crystal & space group & system & method & remark & result \\
\hline
Si(100)-p(2×2) (clean, buckled dimers) & - & surface Si atom (bonded to 4 Si, and to Hf of the adsorbate; 1.5 Å below the adsorbate-free surface's top heavy atom) beside the adsorbed product of the step HfCp(NMe2)3 → Hf(C5H5)(NMe2)2* + NMe2*, adsorbed at an areal density of 0.85/nm² & r2SCAN on r2SCAN+rVV10 geometries & the product may have lower forms & Bader atomic charge q(Si) in the electronic ground state -0.20 e; final-state Bader charge of Si, including the core-hole charge -1.46 e \\
alpha-quartz SiO2 & P3221 & C on O's site next to interstitial H, charge -1 & r2SCAN & - & Si Bader charge averaged over 2 atoms located 2.0 Å from the center of the defect 3.09 e; O Bader charge (one atom, 2.7 Å from the defect center) -1.63 e; O Bader charge averaged over 3 atoms located 2.9 Å from the center of the defect -1.62 e; O Bader charge averaged over 2 atoms located 3.0 Å from the center of the defect -1.62 e; Si Bader charge (one atom, 3.1 Å from the defect center) 3.23 e; O Bader charge (one atom, 3.1 Å from the defect center) -1.62 e \\
amorphous Si$_3$N$_4$ surface with 4.3 NH$_2$ and 4.3 NH groups per nm² & - & surface Si atom (bonded to 4 N; 3.6 Å below the adsorbate-free surface's top heavy atom) beside intact adsorbed Mo(NMe2)4, adsorbed at an areal density of 0.86/nm² & r2SCAN on r2SCAN+rVV10 geometries & one small patch, and a learned potential made the glass; the surface is metastable, as it has a lower form; partly dissociated, with a bond stretched by over 18%; a bond of the surface opens & Bader atomic charge q(Si) in the electronic ground state 3.06 e; final-state Bader charge of Si, including the core-hole charge 2.97 e \\
bare (010) surface of NiSi (space group Pnma, b < a and b < c) & - & surface Si atom (bonded to 4 Ni and Si, and to C of the adsorbate; 0.2 Å above the adsorbate-free surface's top heavy atom) beside reacted CH2F2 (split into CH2F (on Si) and F (on Si)), adsorbed at an areal density of 0.89/nm² & r2SCAN on r2SCAN+rVV10 geometries & the thin slab distorts; the surface is metastable, as it has a lower form; other products may be lower & Bader atomic charge q(Si) in the electronic ground state 0.92 e; final-state Bader charge of Si, including the core-hole charge 0.00 e \\